Computed values

## amorphous SiO2 with 4.1×10¹⁴ OH/cm², benzoic acid adsorbed, surface cell area 1.45 nm², p = 10 Pa
transition-state theory on r²SCAN+rVV10 results
remark: not checked against measurements; one patch of a glass that a learned potential made; the slab has a lower form
log10(equilibrium coverage) of the molecularly adsorbed species at 250 °C, as a fraction of sites and with reactions neglected: -1.8

## bare W(110) surface, (cyclopentadienyl)tris(dimethylamido)hafnium adsorbed on a full inhibitor layer of methanesulfonic acid (bound by MeSO3H → CH3SO3* + ½ H2; 6.1 per nm²), less one molecule per cell,, surface cell area 1.48 nm², p = 10 Pa
transition-state theory on optB88-vdW//r²SCAN+rVV10 results
remark: not checked against measurements; with estimated vibrations
log10(equilibrium coverage) of the molecularly adsorbed species at 250 °C, as a fraction of sites and with reactions neglected: -6.1

## TiN(111) surface with 1 ML of NH at the lattice positions of the next N layer, tetrakis(dimethylamido)hafnium adsorbed, surface cell area 0.93 nm², p = 10 Pa
transition-state theory on r²SCAN+rVV10 results
remark: not checked against measurements
log10(equilibrium coverage) of the molecularly adsorbed species at 250 °C, as a fraction of sites and with reactions neglected: -7.5

## bare Mo(110) surface, tetrakis(dimethylamido)molybdenum adsorbed on a full inhibitor layer of bis(dimethylamino)dimethylsilane (bound by SiMe2(NMe2)2 → SiC6H17N2* + ½ H2; 2.0 per nm²), less one molecule per cell,, surface cell area 1.54 nm², p = 10 Pa
transition-state theory on optB88-vdW//r²SCAN+rVV10 results
remark: not checked against measurements; the inhibitors move aside, over an unknown barrier; with estimated vibrations
log10(equilibrium coverage) of the molecularly adsorbed species at 250 °C, as a fraction of sites and with reactions neglected: -2.2

## bare Ru(0001) surface, tetrakis(dimethylamido)hafnium adsorbed on a full inhibitor layer of benzenethiol (bound by PhSH → C6H5* + S* + ½ H2; 1.9 per nm²), less one molecule per cell,, surface cell area 1.57 nm², p = 10 Pa
transition-state theory on rev-vdW-DF2//r²SCAN+rVV10 results
remark: not checked against measurements; with estimated vibrations
log10(equilibrium coverage) of the molecularly adsorbed species at 250 °C, as a fraction of sites and with reactions neglected: -5.9

## amorphous Al2O3 with 7.2 OH per nm², tricarbonyl(trimethylenemethane)ruthenium adsorbed on a full inhibitor layer of acetic acid (bound by AcOH + OH* → C2H3O2* + H2O; 5.4 per nm²), less one molecule per cell,, 1.11 nm² cell, gas at 10 Pa
transition-state theory on r²SCAN+rVV10 results
remark: not checked against measurements; one patch of a glass that a learned potential made; the reference layer relaxed to a lower form; the slab has a lower form; with estimated vibrations
log10(equilibrium coverage) of the molecularly adsorbed species at 250 °C, as a fraction of sites and with reactions neglected: -9.0

## non-crystalline Si3N4 with 4.3 surface NH2 and 4.3 surface NH per square nanometer, tetrakis(dimethylamido)hafnium adsorbed on a full inhibitor layer of acetylacetone (enol) (bound by Hacac + NH2* → C5H7O2* + NH3; 3.4 per nm²), less one molecule per cell,, surface cell area 1.16 nm², p = 10 Pa
transition-state theory on ωB97M-V//r²SCAN+rVV10 results
remark: not checked against measurements; one patch of a glass that a learned potential made; the slab has a lower form; with estimated vibrations
log10(equilibrium coverage) of the molecularly adsorbed species at 250 °C, as a fraction of sites and with reactions neglected: -9.4

## bare Cu(111) surface, tetrakis(dimethylamido)zirconium adsorbed on a full inhibitor layer of butanethiol (bound by BuSH → C4H9S* + ½ H2; 6.1 per nm²), surface cell area 1.48 nm², p = 10 Pa
transition-state theory on r²SCAN+rVV10 results
remark: not checked against measurements; with estimated vibrations
log10(equilibrium coverage) of the molecularly adsorbed species at 250 °C, as a fraction of sites and with reactions neglected: -11.5